Calculated properties

ordered Ba0.5Sr0.5Zn [P4/mmm]; r²SCAN; field gradient Vzz (Ba): 3.29 ×10²¹ V/m²; field gradient's asymmetry (Ba): 0.00; quadrupole coupling size (Ba): 18.7 MHz; highest NQR line (Ba): 9.37 MHz; field gradient Vzz (Sr): -1.61 ×10²¹ V/m²; field gradient's asymmetry (Sr): 0.00
Hf2Al3 [Fdd2]; r²SCAN; field gradient Vzz (Hf): -7.73 ×10²¹ V/m²; field gradient's asymmetry (Hf): 0.48; quadrupole coupling size (Hf): 630 MHz; highest NQR line (Hf): 132 MHz
Hf5Co2Ir [I4/mcm]; r²SCAN; field gradient Vzz (Co): 5.33 ×10²¹ V/m²; field gradient's asymmetry (Co): 0.73; quadrupole coupling size (Co): 54.2 MHz; highest NQR line (Co): 11.0 MHz
YTaSn [P4/nmm]; r²SCAN; field gradient Vzz (Y): -3.53 ×10²¹ V/m²; field gradient's asymmetry (Y): 0.00; field gradient Vzz (Ta): 9.22 ×10²¹ V/m²; field gradient's asymmetry (Ta): 0.00; quadrupole coupling size (Ta): 706 MHz; highest NQR line (Ta): 151 MHz
SrRh4Sn2 [P4_2/mnm]; r²SCAN; field gradient Vzz (Sn): 12.2 ×10²¹ V/m²; field gradient's asymmetry (Sn): 0.19
C19H16ClRh [C2]; r2SCAN+rVV10; field gradient Vzz (Rh): 2.76 ×10²¹ V/m²; field gradient's asymmetry (Rh): 0.46; field gradient Vzz (Cl): -11.9 ×10²¹ V/m²; field gradient's asymmetry (Cl): 0.26; quadrupole coupling size (Cl): 23.4 MHz; highest NQR line (Cl): 11.9 MHz
BaLaAgS3 [C2/m]; r2SCAN+rVV10; field gradient Vzz (Ag): -5.19 ×10²¹ V/m²; field gradient's asymmetry (Ag): 0.41; field gradient Vzz (Ba): 4.13 ×10²¹ V/m²; field gradient's asymmetry (Ba): 0.80; quadrupole coupling size (Ba): 23.6 MHz; highest NQR line (Ba): 13.0 MHz
PtIn6Ga2O8 [Fm-3m]; r²SCAN; field gradient Vzz (O): 5.67 ×10²¹ V/m²; field gradient's asymmetry (O): 0.00; quadrupole coupling size (O): 3.51 MHz; highest NQR line (O): 1.05 MHz